Within DFT (PBEsol), Ag₂Sc₂Tc (I4/mmm) is found to have an intrinsic resistivity at 300 K of 23.2 μΩ-cm. Within r2SCAN+rVV10, averaged at 300 K, Br₂Cd₇Te₆ (P4̄m2) is found to have a ⟨mh*⟩ of 0.75 m_e.